Computed values

We ran DFT-r2SCAN on CsFeO2 (Fd-3m) and found that its V/N is 19.1 Å³ per atom.